First-principles data

KCdMnBr5 [C2/c]
functional: r2SCAN+U+rVV10
formation enthalpy: -1.32 eV atom⁻¹

SrS2O7 [P-1]
functional: r2SCAN shifted to the HSE06 gap
direct absorption edge (α = 1 μm⁻¹): 8.49 eV
computed offset of the absorption onset above the band gap: 1.06 eV
direct absorption edge (α = 10 μm⁻¹): 9.10 eV
α at 589 nm (direct transitions only): 0.00 per μm
ideal solar cell efficiency for a 0.5 μm thick absorber with direct absorption only: 0.0 %

Sr2PdSn3 [Cm]
functional: r2SCAN
interband imaginary permittivity ε″ at 3 eV: 13
interband imaginary permittivity ε″ at 5 eV: 5.5

CoIr5Ga4 [P4/mmm]
functional: r2SCAN
Fermi-level density of states g(EF) in the presence of SOC: 0.26 per eV per atom